Computed values

- gaseous MoO2EtCl⁺, doublet, cation of: chloro(ethyl)dioxomolybdenum: ωB97X-D3(BJ) smallest ∠(Cl–Mo–O) 112 deg, largest angle subtended at Mo by Cl and O 113 deg, θ(O–Mo–O) 107 deg